formula  symmetry  system  theory  remark  result
monoclinic hafnium oxide  P2_1/c  magnesium replacing hafnium adjacent to the oxygen vacancy, most stable geometry for each charge state  HSE06  not checked against measurements  formation energy change ΔE_form of the defect in charge state 0 for a -1.5% hydrostatic change in cell volume -32 meV; formation energy change ΔE_form of the defect in charge state 0 for a +1.5% hydrostatic change in cell volume 29 meV; strain-induced shift in formation energy under -2% in-plane biaxial strain on (001), charge state q = 0 -80 meV; strain-induced shift in formation energy under +2% in-plane biaxial strain on (001), charge state q = 0 -19 meV; formation energy change ΔE_form of the defect in charge state 0 (uniaxial stress ∥ [100], -1% strain) 10 meV; formation energy change ΔE_form of the defect in charge state 0 (uniaxial stress ∥ [100], +1% strain) -14 meV
NiSi2  Fm-3m  vacancy of Si  PBEsol  not checked against measurements  change in defect formation energy at -1.5% volumetric strain under hydrostatic deformation -132 meV; change in defect formation energy at +1.5% volumetric strain under hydrostatic deformation 121 meV; change in defect formation energy at -2% biaxial strain in the (001) plane -60 meV; change in defect formation energy at +2% biaxial strain in the (001) plane 155 meV; formation energy relative to the unstrained crystal at -1% strain under [100] uniaxial stress -7 meV; formation energy relative to the unstrained crystal at +1% strain under [100] uniaxial stress 21 meV
germanium  -  substitutional copper dopant, most stable geometry for each charge state  HSE06  the spin is unsure  change in charged-state formation energy at E_F = VBM, q = -1, hydrostatic ΔV/V = -1.5% -27 meV; change in charged-state formation energy at E_F = VBM, q = -1, hydrostatic ΔV/V = +1.5% 23 meV; formation energy relative to the unstrained crystal at -2% biaxial strain in the (001) plane, most stable orientation, defect charge -1, Fermi energy at the valence band edge -310 meV; formation energy relative to the unstrained crystal at +2% biaxial strain in the (001) plane, most stable orientation, defect charge -1, Fermi energy at the valence band edge -380 meV; ΔE_form (-1% strain, uniaxial stress ∥ [110], q = -1, E_F at VBM, most stable orientation) -141 meV; ΔE_form (+1% strain, uniaxial stress ∥ [110], q = -1, E_F at VBM, most stable orientation) -93 meV
beta-gallium oxide  -  lead replacing gallium, most stable geometry for each charge state  HSE06  not checked against measurements  change in charged-state formation energy at E_F = VBM, q = +1, hydrostatic ΔV/V = -1.5% 182 meV; change in charged-state formation energy at E_F = VBM, q = +1, hydrostatic ΔV/V = +1.5% -178 meV; E_form(ε_biax = -2%) − E_form(ε_biax = 0), (001) plane, q = +1, E_F = E_V 349 meV; E_form(ε_biax = +2%) − E_form(ε_biax = 0), (001) plane, q = +1, E_F = E_V -254 meV; formation energy change ΔE_form at the VBM for defect charge +1 (uniaxial stress ∥ [100], -1% strain) 30 meV; formation energy change ΔE_form at the VBM for defect charge +1 (uniaxial stress ∥ [100], +1% strain) -28 meV
bixbyite indium oxide  Ia-3  scandium replacing indium, most stable geometry for each charge state  HSE06  the supercell may bias an open shell's anisotropy; not checked against measurements  change in charged-state formation energy at E_F = VBM, q = +1, hydrostatic ΔV/V = -1.5% -12 meV; change in charged-state formation energy at E_F = VBM, q = +1, hydrostatic ΔV/V = +1.5% 9 meV; formation energy relative to the unstrained crystal at -2% biaxial strain in the (001) plane, most stable orientation, defect charge +1, Fermi energy at the valence band edge -102 meV; ΔE_form (-1% strain, uniaxial stress ∥ [110], q = +1, E_F at VBM, most stable orientation) -29 meV; ΔE_form (+1% strain, uniaxial stress ∥ [110], q = +1, E_F at VBM, most stable orientation) -7 meV
theta-copper dialuminide  I4/mcm  indium replacing copper  PBEsol  not checked against measurements  change in defect formation energy at -1.5% volumetric strain under hydrostatic deformation 180 meV; change in defect formation energy at +1.5% volumetric strain under hydrostatic deformation -174 meV; change in defect formation energy at -2% biaxial strain in the (001) plane 288 meV; change in defect formation energy at +2% biaxial strain in the (001) plane -221 meV; formation energy relative to the unstrained crystal at -1% strain under [100] uniaxial stress 42 meV; formation energy relative to the unstrained crystal at +1% strain under [100] uniaxial stress -35 meV
silicon  -  tantalum at an interstitial site, most stable geometry for each charge state  HSE06  the spin is unsure  change in charged-state formation energy at E_F = VBM, q = +1, hydrostatic ΔV/V = -1.5% 85 meV; change in charged-state formation energy at E_F = VBM, q = +1, hydrostatic ΔV/V = +1.5% -79 meV; formation energy relative to the unstrained crystal at -2% biaxial strain in the (001) plane, most stable orientation, defect charge +1, Fermi energy at the valence band edge 215 meV; formation energy relative to the unstrained crystal at +2% biaxial strain in the (001) plane, most stable orientation, defect charge +1, Fermi energy at the valence band edge 16 meV; ΔE_form (-1% strain, uniaxial stress ∥ [110], q = +1, E_F at VBM, most stable orientation) 102 meV; ΔE_form (+1% strain, uniaxial stress ∥ [110], q = +1, E_F at VBM, most stable orientation) 3 meV
alpha-molybdenum disilicide  -  tungsten replacing molybdenum  PBEsol  not checked against measurements  change in defect formation energy at -1.5% volumetric strain under hydrostatic deformation 6 meV; change in defect formation energy at +1.5% volumetric strain under hydrostatic deformation -5 meV; change in defect formation energy at -2% biaxial strain in the (001) plane 24 meV; change in defect formation energy at +2% biaxial strain in the (001) plane -16 meV; formation energy relative to the unstrained crystal at -1% strain under [100] uniaxial stress 4 meV; formation energy relative to the unstrained crystal at +1% strain under [100] uniaxial stress -3 meV
aluminum nitride  -  boron replacing aluminum adjacent to lithium replacing aluminum, most stable geometry for each charge state  HSE06  not checked against measurements  change in charged-state formation energy at E_F = VBM, q = -2, hydrostatic ΔV/V = -1.5% -133 meV; change in charged-state formation energy at E_F = VBM, q = -2, hydrostatic ΔV/V = +1.5% 116 meV; E_form(ε_biax = -2%) − E_form(ε_biax = 0), (001) plane, q = -2, E_F = E_V 141 meV; E_form(ε_biax = +2%) − E_form(ε_biax = 0), (001) plane, q = -2, E_F = E_V -278 meV; ΔE_form (-1% strain, uniaxial stress ∥ [100], q = -2, E_F at VBM, most stable orientation) 23 meV; ΔE_form (+1% strain, uniaxial stress ∥ [100], q = -2, E_F at VBM, most stable orientation) -73 meV
α-Al2O3  R-3c  Si on Al's site next to a vacancy of O, in its lowest form at each charge  HSE06  the supercell may bias an open shell's anisotropy; not checked against measurements  change in charged-state formation energy at E_F = VBM, q = -2, hydrostatic ΔV/V = -1.5% 297 meV; change in charged-state formation energy at E_F = VBM, q = -2, hydrostatic ΔV/V = +1.5% -311 meV; E_form(ε_biax = -2%) − E_form(ε_biax = 0), (001) plane, q = -2, E_F = E_V 566 meV; E_form(ε_biax = +2%) − E_form(ε_biax = 0), (001) plane, q = -2, E_F = E_V -1117 meV; ΔE_form (-1% strain, uniaxial stress ∥ [100], q = -2, E_F at VBM, most stable orientation) -3 meV; ΔE_form (+1% strain, uniaxial stress ∥ [100], q = -2, E_F at VBM, most stable orientation) -266 meV
zinc-blende Si0.5Ge0.5  -  selenium replacing silicon, ordered alloy, lowest-energy configuration for each charge state  HSE06  not checked against measurements  formation energy change ΔE_form of the defect in charge state 0 for a -1.5% hydrostatic change in cell volume 72 meV; formation energy change ΔE_form of the defect in charge state 0 for a +1.5% hydrostatic change in cell volume -73 meV; strain-induced shift in formation energy under -2% in-plane biaxial strain on (001), charge state q = 0 80 meV; strain-induced shift in formation energy under +2% in-plane biaxial strain on (001), charge state q = 0 -166 meV; formation energy change ΔE_form of the defect in charge state 0 (uniaxial stress ∥ [110], -1% strain) 20 meV; formation energy change ΔE_form of the defect in charge state 0 (uniaxial stress ∥ [110], +1% strain) -41 meV
zinc oxide  -  bismuth replacing zinc, most stable geometry for each charge state  HSE06  not checked against measurements  change in charged-state formation energy at E_F = VBM, q = +2, hydrostatic ΔV/V = -1.5% 235 meV; change in charged-state formation energy at E_F = VBM, q = +2, hydrostatic ΔV/V = +1.5% -229 meV; E_form(ε_biax = -2%) − E_form(ε_biax = 0), (001) plane, q = +2, E_F = E_V 398 meV; E_form(ε_biax = +2%) − E_form(ε_biax = 0), (001) plane, q = +2, E_F = E_V -462 meV; formation energy change ΔE_form at the VBM for defect charge +2 (uniaxial stress ∥ [100], -1% strain) 93 meV; formation energy change ΔE_form at the VBM for defect charge +2 (uniaxial stress ∥ [100], +1% strain) -31 meV
monoclinic ZrO2  P21/c  C on O's site next to F on O's site, in its lowest form at each charge  HSE06  not checked against measurements  change in charged-state formation energy at E_F = VBM, q = -1, hydrostatic ΔV/V = -1.5% 140 meV; change in charged-state formation energy at E_F = VBM, q = -1, hydrostatic ΔV/V = +1.5% -110 meV; E_form(ε_biax = -2%) − E_form(ε_biax = 0), (001) plane, q = -1, E_F = E_V 312 meV; E_form(ε_biax = +2%) − E_form(ε_biax = 0), (001) plane, q = -1, E_F = E_V -246 meV; formation energy change ΔE_form at the VBM for defect charge -1 (uniaxial stress ∥ [100], -1% strain) 94 meV; formation energy change ΔE_form at the VBM for defect charge -1 (uniaxial stress ∥ [100], +1% strain) -89 meV
HfZrO4  Pc  vacancy of Hf next to interstitial H, an ordered alloy, in its lowest form at each charge  HSE06  not checked against measurements  change in charged-state formation energy at E_F = VBM, q = -1, hydrostatic ΔV/V = -1.5% 90 meV; change in charged-state formation energy at E_F = VBM, q = -1, hydrostatic ΔV/V = +1.5% -98 meV; E_form(ε_biax = -2%) − E_form(ε_biax = 0), (001) plane, q = -1, E_F = E_V -79 meV; E_form(ε_biax = +2%) − E_form(ε_biax = 0), (001) plane, q = -1, E_F = E_V -71 meV; formation energy change ΔE_form at the VBM for defect charge -1 (uniaxial stress ∥ [100], -1% strain) -72 meV; formation energy change ΔE_form at the VBM for defect charge -1 (uniaxial stress ∥ [100], +1% strain) 57 meV
4H-silicon carbide  -  boron at an interstitial site, most stable geometry for each charge state  HSE06  not checked against measurements  change in charged-state formation energy at E_F = VBM, q = +1, hydrostatic ΔV/V = -1.5% 55 meV; change in charged-state formation energy at E_F = VBM, q = +1, hydrostatic ΔV/V = +1.5% -54 meV; E_form(ε_biax = -2%) − E_form(ε_biax = 0), (001) plane, q = +1, E_F = E_V -17 meV; E_form(ε_biax = +2%) − E_form(ε_biax = 0), (001) plane, q = +1, E_F = E_V 129 meV; formation energy change ΔE_form at the VBM for defect charge +1 (uniaxial stress ∥ [100], -1% strain) 51 meV; formation energy change ΔE_form at the VBM for defect charge +1 (uniaxial stress ∥ [100], +1% strain) 46 meV
cubic diamond (carbon)  -  substitutional rhenium dopant, most stable geometry for each charge state  HSE06  -  change in charged-state formation energy at E_F = VBM, q = +1, hydrostatic ΔV/V = -1.5% 640 meV; change in charged-state formation energy at E_F = VBM, q = +1, hydrostatic ΔV/V = +1.5% -622 meV; formation energy relative to the unstrained crystal at -2% biaxial strain in the (001) plane, most stable orientation, defect charge +1, Fermi energy at the valence band edge 1639 meV; formation energy relative to the unstrained crystal at +2% biaxial strain in the (001) plane, most stable orientation, defect charge +1, Fermi energy at the valence band edge -1208 meV; ΔE_form (-1% strain, uniaxial stress ∥ [110], q = +1, E_F at VBM, most stable orientation) 415 meV; ΔE_form (+1% strain, uniaxial stress ∥ [110], q = +1, E_F at VBM, most stable orientation) -306 meV
magnesium oxide  -  palladium replacing magnesium, most stable geometry for each charge state  HSE06  the supercell may bias an open shell's anisotropy; not checked against measurements  change in charged-state formation energy at E_F = VBM, q = +1, hydrostatic ΔV/V = -1.5% 55 meV; change in charged-state formation energy at E_F = VBM, q = +1, hydrostatic ΔV/V = +1.5% -52 meV; formation energy relative to the unstrained crystal at -2% biaxial strain in the (001) plane, most stable orientation, defect charge +1, Fermi energy at the valence band edge 37 meV; formation energy relative to the unstrained crystal at +2% biaxial strain in the (001) plane, most stable orientation, defect charge +1, Fermi energy at the valence band edge -120 meV; ΔE_form (-1% strain, uniaxial stress ∥ [110], q = +1, E_F at VBM, most stable orientation) 26 meV; ΔE_form (+1% strain, uniaxial stress ∥ [110], q = +1, E_F at VBM, most stable orientation) 7 meV
C54 TiSi2  Fddd  Pt on Ti's site  PBEsol  not checked against measurements  change in defect formation energy at -1.5% volumetric strain under hydrostatic deformation -23 meV; change in defect formation energy at +1.5% volumetric strain under hydrostatic deformation 21 meV; change in defect formation energy at -2% biaxial strain in the (001) plane -98 meV; change in defect formation energy at +2% biaxial strain in the (001) plane -3 meV; formation energy relative to the unstrained crystal at -1% strain under [100] uniaxial stress -36 meV; formation energy relative to the unstrained crystal at +1% strain under [100] uniaxial stress 25 meV
CuAu-I ordered InGaAs2  P-4m2  vacancy of As next to interstitial H, an ordered alloy, in its lowest form at each charge  HSE06  not checked against measurements  change in charged-state formation energy at E_F = VBM, q = +2, hydrostatic ΔV/V = -1.5% 52 meV; change in charged-state formation energy at E_F = VBM, q = +2, hydrostatic ΔV/V = +1.5% -57 meV; E_form(ε_biax = -2%) − E_form(ε_biax = 0), (001) plane, q = +2, E_F = E_V 143 meV; E_form(ε_biax = +2%) − E_form(ε_biax = 0), (001) plane, q = +2, E_F = E_V -103 meV; change in defect formation energy at -1% strain under uniaxial stress along [100] of the tetragonal cell for charge state +2, most favorable orientation, Fermi level at the VBM 49 meV; change in defect formation energy at +1% strain under uniaxial stress along [100] of the tetragonal cell for charge state +2, most favorable orientation, Fermi level at the VBM -38 meV
quartz (silica)  P3_221  beryllium replacing silicon, most stable geometry for each charge state  HSE06  not checked against measurements  change in charged-state formation energy at E_F = VBM, q = -2, hydrostatic ΔV/V = -1.5% -6 meV; change in charged-state formation energy at E_F = VBM, q = -2, hydrostatic ΔV/V = +1.5% -3 meV; E_form(ε_biax = -2%) − E_form(ε_biax = 0), (001) plane, q = -2, E_F = E_V 7 meV; E_form(ε_biax = +2%) − E_form(ε_biax = 0), (001) plane, q = -2, E_F = E_V -52 meV; ΔE_form (-1% strain, uniaxial stress ∥ [100], q = -2, E_F at VBM, most stable orientation) 4 meV; ΔE_form (+1% strain, uniaxial stress ∥ [100], q = -2, E_F at VBM, most stable orientation) -31 meV
L12 Al3Sc  Pm-3m  Fe on Al's site  PBEsol  not checked against measurements  change in defect formation energy at -1.5% volumetric strain under hydrostatic deformation -43 meV; change in defect formation energy at +1.5% volumetric strain under hydrostatic deformation 42 meV; change in defect formation energy at -2% biaxial strain in the (001) plane, most favorable orientation -112 meV; change in defect formation energy at +2% biaxial strain in the (001) plane, most favorable orientation 73 meV; change in defect formation energy at -1% strain under uniaxial stress along [100], most favorable orientation -22 meV; change in defect formation energy at +1% strain under uniaxial stress along [100], most favorable orientation 14 meV
B31 nickel monosilicide  -  gallium replacing nickel  PBEsol  not checked against measurements  change in defect formation energy at -1.5% volumetric strain under hydrostatic deformation 123 meV; change in defect formation energy at +1.5% volumetric strain under hydrostatic deformation -121 meV; change in defect formation energy at -2% biaxial strain in the (001) plane 262 meV; change in defect formation energy at +2% biaxial strain in the (001) plane -274 meV; formation energy relative to the unstrained crystal at -1% strain under [100] uniaxial stress 3 meV; formation energy relative to the unstrained crystal at +1% strain under [100] uniaxial stress -8 meV
B2 NiAl  Pm-3m  Zr on Ni's site  PBEsol  not checked against measurements  change in defect formation energy at -1.5% volumetric strain under hydrostatic deformation 268 meV; change in defect formation energy at +1.5% volumetric strain under hydrostatic deformation -260 meV; change in defect formation energy at -2% biaxial strain in the (001) plane 113 meV; change in defect formation energy at +2% biaxial strain in the (001) plane -377 meV; formation energy relative to the unstrained crystal at -1% strain under [100] uniaxial stress 22 meV; formation energy relative to the unstrained crystal at +1% strain under [100] uniaxial stress -52 meV
sinoite (disilicon dinitride oxide)  -  tin replacing silicon, most stable geometry for each charge state  HSE06  not checked against measurements  formation energy change ΔE_form of the defect in charge state 0 for a -1.5% hydrostatic change in cell volume 143 meV; formation energy change ΔE_form of the defect in charge state 0 for a +1.5% hydrostatic change in cell volume -162 meV; strain-induced shift in formation energy under -2% in-plane biaxial strain on (001), charge state q = 0 272 meV; strain-induced shift in formation energy under +2% in-plane biaxial strain on (001), charge state q = 0 -423 meV; formation energy change ΔE_form of the defect in charge state 0 (uniaxial stress ∥ [100], -1% strain) 74 meV; formation energy change ΔE_form of the defect in charge state 0 (uniaxial stress ∥ [100], +1% strain) -84 meV